First-principles data

We ran DFT (PBEsol) on a neutral antimony vacancy in a sheet of GeBiSbTe4 (28-atom simulation cell) and found that its vertical distance between the top and bottom atoms is 10.90 angstrom, its average displacement of first-nearest-neighbor atoms away from the defect site is -0.109 angstrom and its maximum host-atom displacement is 0.443 angstrom.

We ran DFT (PBE) on a (11-20) slab of MgZrSb2 in R-3m, No. 166 (t_film = 6.0 Å) and found that its D(E) averaged from about 0.2 eV below to about 0.2 eV above EF is 0.813 states/eV per atom.

We ran DFT-LDA on neutral lithium in an interstitial position in ordered W0.5Mo0.5S1.5Se0.5 in P3m1, No. 156 (24-atom simulation cell, with respect to the elemental phases) (remark: doubtful: it includes the strain energy of another functional's geometry) and found that its formation energy is -0.69 eV.

When neutral antisite sulfur on the selenium sublattice in a sheet of HfSSe (36-atom simulation cell) is calculated with HSE06 hybrid DFT, the calculated largest gap near EF is 1.537 eV and the calculated highest occupied to lowest unoccupied eigenvalue gap is 1.537 eV.

When a (010) slab of ordered Sn0.5Ge0.5S0.5Te0.5 in Cm, No. 8 (t_film = 4.2 Å) is calculated with BLYP (remark: doubtful: it includes the strain energy of another functional's geometry), the surface energy σ is 0.00 J m-2.

When a neutral Zn vacancy (site 2 of 3) in Mg2Zn3O5 in R3m (30-atom cell) is calculated with PW91, the cell spin magnetic moment is 1.998 μ_B and the highest spin moment of any atom is 0.418 μ_B.

We ran r2SCAN meta-GGA on neutral antisite tin on the germanium sublattice in ordered Ge0.5SiSn0.5C in Cm, No. 8 (36-atom simulation cell) and found that its D(E) averaged from about 0.4 eV below to about 0.4 eV above EF is 0.079 states/eV per atom.

We ran DFT-LDA on HfSeTe in P-6m2, No. 187 (at a (0001) biaxial strain of -0.5%) and found that its D(E) averaged from about 0.4 eV below to about 0.4 eV above EF is 0.466 states/eV per atom.

When a (11-20) slab of AuAg3 in R-3m, No. 166 (t_film = 8.8 Å) is calculated with DFT (PBE), the surface energy σ is 0.86 J m-2.

We ran r²SCAN0 on neutral antisite chromium on the calcium sublattice in zircon-type CaCrO4 (36-atom simulation cell) (remark: doubtful) and found that its calculated largest gap near EF is 2.105 eV.

We ran PET-OMat-S (machine-learned potential) on the (001) surface of rock-salt InN in Fm-3m (9.4 Å film) and found that its surface energy σ is 0.68 J m-2.

We ran AM05 on a neutral oxygen interstitial in ordered Mg0.25Cd0.25Zn0.5O in Pm, No. 6 (32-atom simulation cell, with respect to the elemental phases) (remark: doubtful: it includes the strain energy of another functional's geometry) and found that its formation energy is 1.41 eV.